With ωB97X-D3(BJ), we obtain for gaseous WOF4(OMe2) (name: (dimethyl ether)tetrafluorooxotungsten) a maximum F–W–O valence angle of 101 deg and a bond angle ∠(O–W–O) of 179 deg.